DFT results

Crystal & System & Method & Remark & Result \\
\hline
bare SnO$_{2}$(110) in the rutile structure & ordered monolayer of the carboxylic acid C12H24O3 (R-COOH → RCOO* + H*, R = 11-hydroxyundecyl, H* on a surface anion), 3.11 × 10¹⁴ molecules/cm², 2 per cell & rev-vdW-DF2 & sensitive to the slab's thickness & tail gauche bond count 0 per cell; average number of bonds to the surface 1.5 per molecule; mean molecule–substrate oxygen–tin bond distance 2.16 Å \\
pristine (0001) facet of Ti & ordered monolayer of the phosphonic acid C18H39O3P (R-PO(OH)2 → RPO3H* + ½ H2, R = octadecyl), 4.49 × 10¹⁴ molecules/cm², 1 per cell & rev-vdW-DF2 & r2SCAN+rVV10's magnetism here may be an artefact; without spin, though the layer may be magnetic & tail gauche bond count 0 per cell; average number of bonds to the surface 4 per molecule; mean molecule–substrate oxygen–titanium bond distance 2.18 Å \\
bare Al(111) & ordered monolayer of the phosphonic acid C12H27O3P (R-PO(OH)2 → RPO3* + H2, R = dodecyl), 4.15 molecules per nm², 2 per cell & rev-vdW-DF2 & - & tail gauche bond count 0 per cell; average number of bonds to the surface 3 per molecule; mean molecule–substrate oxygen–aluminum bond distance 1.86 Å \\
pristine Ta-terminated θ-TaN (0001) surface & ordered monolayer of the carboxylic acid C9H18O2 (R-COOH → RCOO* + ½ H2, R = octyl), 5.38 × 10¹⁴ molecules/cm², 2 per cell & rev-vdW-DF2 & a carboxylate has bent over, and binds through its carbon too & tail gauche bond count 0 per cell; average number of bonds to the surface 3.5 per molecule; mean molecule–substrate oxygen–tantalum bond distance 2.03 Å; mean molecule–substrate carbon–tantalum bond distance 2.45 Å \\
uncoated GaN(10$\bar{1}$0) substrate & ordered monolayer of the carboxylic acid C9H18O2 (R-COOH → RCOO* + H*, R = octyl, H* on a surface anion), 3.04 × 10¹⁴ molecules/cm², 1 per cell & rev-vdW-DF2 & - & tail gauche bond count 0 per cell; average number of bonds to the surface 2 per molecule; mean molecule–substrate oxygen–gallium bond distance 2.00 Å \\
bare TiO$_{2}$(110) in the rutile structure & ordered monolayer of the phosphonic acid C11H26NO3P (R-PO(OH)2 → RPO3H* + H*, R = 11-aminoundecyl, H* on a surface anion), 2.61 × 10¹⁴ molecules/cm², 1 per cell & rev-vdW-DF2 & sensitive to the slab's thickness & tail gauche bond count 0 per cell; average number of bonds to the surface 2 per molecule; mean molecule–substrate oxygen–titanium bond distance 2.04 Å \\
bare wurtzite ZnO(10-10) & ordered monolayer of the carboxylic acid C19H38O2 (R-COOH → RCOO* + H*, R = octadecyl, H* on a surface anion), 4.47 molecules per nm², 3 per cell & rev-vdW-DF2 & - & tail gauche bond count 0 per cell; average number of bonds to the surface 1.33 per molecule; mean molecule–substrate oxygen–zinc bond distance 1.96 Å \\
pristine (110) facet of Ta & ordered monolayer of the carboxylic acid C12H22O2 (R-COOH → RCOO* + ½ H2, R = undec-10-enyl), 5.21 × 10¹⁴ molecules/cm², 2 per cell & rev-vdW-DF2 & a carboxylate has bent over, and binds through its carbon too & tail gauche bond count 0 per cell; average number of bonds to the surface 7.5 per molecule; mean molecule–substrate oxygen–tantalum bond distance 2.18 Å; mean molecule–substrate carbon–tantalum bond distance 2.54 Å \\
pristine (110) facet of W & ordered monolayer of the sulfonic acid C18H38O3S (R-SO3H → RSO3* + ½ H2, R = octadecyl), 3.54 × 10¹⁴ molecules/cm², 1 per cell & rev-vdW-DF2 & - & tail gauche bond count 0 per cell; average number of bonds to the surface 3 per molecule; mean molecule–substrate oxygen–tungsten bond distance 2.26 Å \\
bare MgO(100) & ordered monolayer of the amine C4H11N (R-NH2 → RNH2*, R = butyl), 4.55 molecules per nm², 2 per cell & rev-vdW-DF2 & - & tail gauche bond count 0 per cell; average number of bonds to the surface 1 per molecule; mean molecule–substrate nitrogen–magnesium bond distance 2.35 Å \\